First-principles data

crystal, space group, system, measured, functional, remark, calculated band gap [eV]
trigonal Sr3OS2, "P-3m1, no. 164", -, -, GGA-PBEsol, -, 2.25
K5InO4, P2/m, -, -, LDA, doubtful: the gap is so narrow that the bands may be crossed or inverted, 0.04
L12 TaRh3, Pm-3m, +2.25% shear strain between [110] and [001], -, HSE, -, 0.00
tetragonal CaPb2SnTe4, "P4/mmm, no. 123", with the lattice vectors of SrPb2SnTe4, -, DD-RSH-CAM, -, 0.89
tetragonal Y2BiO2, "I4/mmm, no. 139", -, "band gap = 0 eV (a metal, no gap)", HSE, -, 0.00
rhombohedral CaMnF6, "R-3, no. 148", -, -, PBEsol+DMFT, -, 3.59
AgRhPt2Al4, P4mm, -, -, WC, -, 0.00
hexagonal BaNi3Li2, "P6/mmm, no. 191", -, -, GGA-PBEsol, -, 0.00
trigonal SrAl2C2, "P-3m1, no. 164", "biaxial ε_∥ = +0.5%, (0001) plane", -, r²SCAN, -, 0.69
hcp Cd, -, uniaxial strain ε = -1.5% along [11-20], "unstrained Cd (P63/mmc): band gap = 0 eV (a metal, no gap)", HSE, -, 0.00
cubic MgYCu2, "Fm-3m, no. 225", -, -, WC, -, 0.00
monoclinic LiCuGa2Se2S2, "C2, no. 5", "biaxial ε_∥ = +2.4%, (010) plane", -, HSE, -, 2.44
Na3ClBr2, P-3m1, -, -, HSE, -, 5.40
tetragonal NaCdPTe4, "I-4, no. 82", -, -, DSH, -, 2.01
orthorhombic Bi2S2Se, "Immm, no. 71", -, -, HSEsol, -, 1.16
tetragonal ordered RhGa0.25Al0.75, "P4/mmm, no. 123", -, -, GGA-PBEsol, -, 0.00
Ca2AuPd, Fm-3m, -, -, HSEsol, -, 0.00
triclinic ordered YClI0.5Br1.5, "P1, no. 1", -, -, HSE06+D3, -, 4.67
hexagonal CsAcSe2, "P6_3/mmc, no. 194", "biaxial ε_∥ = +0.8%, (11-20) plane", -, PBE0, -, 3.98
anti-Ruddlesden-Popper Ca4Sb2O, -, -, -, GGA-PBEsol, -, 0.81
trigonal WMo2AlN4, "P3m1, no. 156", -, -, AM05, -, 0.00
orthorhombic Ra3BaO4, "Cmmm, no. 65", -, -, optB86b-vdW, -, 1.83
CdZnGeSe4, I-4, "+2.4% uniaxial strain along [100], other dimensions held", -, HSE, -, 1.78
AgCuZn2, P63/mmc, -, -, LDA, -, 0.00